Crystal	System	Functional	Remark	Result
melt-quenched amorphous InGaZnO4 (quench rate 270 K/ps)	In atom (bonded to 6 O; 2.46 Å from the defect) at interstitial H (charge +1; as a hydroxyl; nearest metals Ga at 2.3 Å, In at 2.5 Å, Ga at 2.5 Å, Zn at 2.6 Å and Ga at 2.7 Å)	DFT (r2SCAN)	such values missed their lab check, which had only other elements; a learned potential made the glass	quadrupole coupling C_Q of ¹¹⁵In -72 MHz; field-gradient asymmetry η 0.26
amorphous In-Ga-Zn oxide (In:Ga:Zn = 4:2:3)	In atom (bonded to 6 O; 3.61 Å from the defect) at interstitial H (charge +1; as a hydroxyl; nearest metals Ga at 2.3 Å, Zn at 2.4 Å, Ga at 2.8 Å, In at 3.1 Å and Zn at 3.2 Å)	HSE06 on r²SCAN geometries	such values missed their lab check, which had only other elements; a learned potential made the glass	quadrupole coupling C_Q of ¹¹⁵In 132 MHz
amorphous In-Ga-Zn-O (In:Ga:Zn = 2:1:1)	In atom (bonded to 5 O; 2.80 Å from the defect) at an O vacancy holding one H (charge -1; as H on metal; the missing O was bonded to 2 In and 1 Ga; nearest metals Ga at 1.5 Å, In at 1.7 Å, In at 2.3 Å, Ga at 3.8 Å and In at 3.9 Å)	LAK on r²SCAN geometries	such values missed their lab check, which had only other elements; a learned potential made the glass; metals trap two of the electrons, and in HSE06 such forms are almost never as stable as charge +1	quadrupole coupling C_Q of ¹¹⁵In -345 MHz
am-In2O3	In atom (bonded to 5 O at 2.04 to 2.22 Å) (the higher in coupling of 2 such), defect-free, quenched sample 1	r²SCAN with semicore states	such values missed their lab check, which had only other elements; a learned potential made the glass	quadrupole coupling C_Q of ¹¹⁵In 197 MHz
amorphous In-Ga-Zn oxide (In:Ga:Zn = 2:1:2)	In atom (bonded to 5 O at 2.09 to 2.31 Å), defect-free, quenched sample 4	DFT (r2SCAN)	such values missed their lab check, which had only other elements; a learned potential made the glass	quadrupole coupling C_Q of ¹¹⁵In 168 MHz; field-gradient asymmetry η 0.46
amorphous In-Ga oxide (In:Ga = 1:1)	In atom (bonded to 5 O; to 6 O without the defect; 2.39 Å from the defect) at an O vacancy holding two H (charge +2; as one H on metal and a hydroxyl; the missing O was bonded to 1 In and 2 Ga; nearest metals Ga at 1.8 Å, Ga at 1.9 Å, In at 2.4 Å, Ga at 3.4 Å and In at 3.8 Å)	HSE06 on r²SCAN geometries	such values missed their lab check, which had only other elements; a learned potential made the glass	quadrupole coupling C_Q of ¹¹⁵In 307 MHz
amorphous In-Ga-Zn-O (In:Ga:Zn = 10:1:1)	In atom (bonded to 7 O at 2.07 to 2.50 Å), defect-free, quenched sample 3	LAK on r²SCAN geometries	such values missed their lab check, which had only other elements; a learned potential made the glass	quadrupole coupling C_Q of ¹¹⁵In -235 MHz